Computed values

PET-OMAD-S (machine-learned potential) predicts that orthorhombic AuZn₃ [Pmm2] (in the AuAg₃ lattice) has a bulk modulus of 51 GPa.

HSE predicts that triclinic CdTiO₃ (cadmium titanium oxide) [P-1] (in the CuTiO₃ lattice) has a theoretical band gap of 4.4 eV. Experimentally, unstrained CdTiO3 (phase not stated) has a band gap of 2.8 eV.

GGA-PBEsol gives tetragonal W₆PtAl [P4/mmm] a volume of 15 Å³/atom.

vdW-DF2 gives orthorhombic C₂H₃P [Cmc2₁] (in the C₂H₃As lattice) (remark: doubtful) a hole mass (harmonic mean over directions) of 2.764 m_e.